monoclinic Tl$_2$HgCs$_2$Te$_2$ [C2/m]
functional: HSE06
calculated energy band gap: 0.9 eV

Hf3GeN [Cmcm]
functional: r2SCAN
product of resistivity and electron mean free path along the least favourable axis: 32.1 ×10⁻¹⁶ Ω m²

orthorhombic V$_2$AmO$_5$ [Pmmn]
functional: r²SCAN+U
shortest V–O distance: 1.69 Å
shortest Am–O distance: 2.40 Å

Ti6Sb2N [P-3m1]
functional: r2SCAN
2p orbital population per N atom (occupied states): 4.2
occupied N 2p band center relative to the Fermi level: -5.42 eV

monoclinic VHfLi$_4$O$_6$ [C2]
functional: r²SCAN+U
electron effective mass for density of states calculations: 13 m_0
electron effective density of states (Nc) at 300 K: 1.1e+21 cm^-3
CB1–CB2 separation within the CBM spin channel: 0.04 eV
hole mass: 35 m_0
density-of-states mass m$_d$* for holes: 23 m_0
300 K effective density of valence-band states N$_V$: 2.8e+21 cm^-3

cubic AcK$_2$IO$_6$ [Fm-3m]
functional: r2SCAN
potassium electric field gradient (V$_{zz}$): 0.00 ×10²¹ V/m²
actinium electric field gradient (V$_{zz}$): 0.00 ×10²¹ V/m²
iodine electric field gradient (V$_{zz}$): 0.00 ×10²¹ V/m²
oxygen electric field gradient (V$_{zz}$): 13.8 ×10²¹ V/m²
η$_Q$(O): 0.00
magnitude of the O quadrupole coupling constant: 8.56 MHz

tetragonal Ga$_4$NiTi$_5$ [P4/mmm]
functional: r2SCAN
elastic modulus c$_{11}$: 217 GPa
elastic modulus c$_{12}$: 77.2 GPa
elastic modulus c$_{13}$: 101 GPa
elastic modulus c$_{33}$: 186 GPa
elastic modulus c$_{44}$: 106 GPa
elastic modulus c$_{66}$: 59.2 GPa

CaY2Pd2 [P4/mbm]
functional: r2SCAN
reflectivity for light of wavelength 450 nm: 44 %
reflectivity for light of wavelength 550 nm: 51 %
reflectivity for light of wavelength 633 nm: 56 %
reflectivity for light of wavelength 650 nm: 56 %